Computed values

hydroxylated monoclinic HfO<sub>2</sub>(-111) with 2.3 terminal and 2.3 bridging OH/nm², reaction O-MoCl4* + H2O → O-MoCl3(OH)* + HCl (co-reactant's ligand exchange; following O-H* + MoCl5 → O-MoCl4* + HCl; the grafted Mo is bonded to two O of the surface), periodic surface cell, 1.31 nm²
functional: transition-state theory on HSE06-D3(BJ)//r²SCAN+rVV10
remark: r2SCAN+rVV10 missed its lab check on barriers; a higher saddle may lie on the way; the barrier may be largely the molecule's release from another site
base-10 logarithm of the per-site rate (s⁻¹, per free site) of barrier crossing from the gas at 1 Torr and 400 °C: -3.8
log10 of the rate constant in s⁻¹ from the adsorbed state at 100 °C: -15.1
log10 of the rate constant in s⁻¹ from the adsorbed state at 200 °C: -9.1
log10 of the rate constant in s⁻¹ from the adsorbed state at 300 °C: -5.2
log10 of the rate constant in s⁻¹ from the adsorbed state at 400 °C: -2.5

loss of one Cl atom from adsorbed SiBr<sub>2</sub>Cl<sub>2</sub> to the surface, forming SiBr<sub>2</sub>Cl* and Cl*, on Si-terminated MoSi<sub>2</sub>(112) in the tetragonal phase
functional: rev-vdW-DF2
remark: not checked against measurements
ΔE of reaction with adsorbates at infinite separation: -1.50 eV

monoclinic zirconia [P2<sub>1</sub>/c, no. 14], point defect N<sub>O</sub>, Wyckoff position 4e, coordinated by 3 Zr and 1 O at 2.21 Å on average, Δμ<sub>i</sub> = 0 for all elements (elemental references)
functional: rev-vdW-DF2 with HSE06 band edges
remark: not checked against measurements
defect formation enthalpy with the Fermi energy at midgap: 4.76 eV
lowest-formation-energy charge state at midgap: -1 e

fragmentation of adsorbed CHNH<sub>2</sub> into NH<sub>2</sub> and CH adspecies on Si-terminated NbSi<sub>2</sub>(10-12)
functional: harmonic transition-state theory on RPBE//rev-vdW-DF2
remark: the surface itself rearranges
log10(k<sub>1</sub>/s⁻¹), forward step, T = 200 °C: 4.3
log10(k<sub>1</sub>/s⁻¹), forward step, T = 300 °C: 5.9
log10(k<sub>1</sub>/s⁻¹), forward step, T = 400 °C: 7.0

a-InGaZnO<sub>4</sub> obtained at a quenching rate of 270 K ps⁻¹, Zn atom (neighbours O at 1.88, 1.94 and 2.11 Å; H at 1.67 Å; nearest metal In at 2.98 Å; 1.67 Å from the defect) at interstitial H (charge -1; as H on metal; nearest metals Zn at 1.7 Å, In at 1.8 Å, Ga at 3.0 Å, Zn at 3.0 Å and Ga at 3.5 Å)
functional: HSE06 on r²SCAN geometries
remark: such values missed their lab check; a learned potential made the glass; usually not the lowest form at this charge
⁶⁷Zn NMR quadrupolar coupling parameter C_Q: 25.3 MHz
quadrupole asymmetry parameter η: 0.80

C<sub>6</sub>H<sub>6</sub>* adlayer on C49-TiSi<sub>2</sub>(021) (Si termination, a < c < b), cell cross-section 1.36 nm^2
functional: RPBE//rev-vdW-DF2
remark: not checked against measurements
average binding energy per adsorbate at 0.7 per nm², with negative meaning bound: 0.18 eV
average binding energy per adsorbate at 1.5 per nm², with negative meaning bound: 0.19 eV
average binding energy per adsorbate at 2.2 per nm², with negative meaning bound: 0.21 eV
average binding energy per adsorbate at 2.9 per nm², with negative meaning bound: 0.27 eV

alpha-silicon nitride, point defect P<sub>Si</sub>, 6c site, 4 N neighbors, mean distance 1.73 Å, chemical potentials giving the lowest formation energy: Δμ(P) = 0 eV, Δμ(Si) = -1.6 eV (elemental references)
functional: r²SCAN with HSE06 band edges
remark: not checked against measurements
defect formation energy ΔH<sub>D</sub>,q (q = +1, E<sub>F</sub> = E<sub>V</sub>): -1.66 eV
defect formation energy ΔH<sub>D</sub>,q (q = 0, E<sub>F</sub> = E<sub>V</sub>): 3.11 eV
defect formation energy ΔH<sub>D</sub>,q (q = -1, E<sub>F</sub> = E<sub>V</sub>): 7.03 eV
defect formation enthalpy with the Fermi energy at midgap: 1.41 eV

Sb substitution for Si at the Σ11 (113)[1-10] symmetric tilt GB in fluorite NiSi<sub>2</sub>, preferred segregation site, areal solute density 1/0.72 nm⁻²
functional: DFT-r2SCAN
shortest Sb-Ni distance from the solute: 2.54 angstrom
shortest Sb-Si distance from the solute: 2.77 angstrom
atoms-in-molecules (AIM) charge of the Sb solute atom: 0.40 e
Voronoi volume of the Sb solute: 18.9 Å3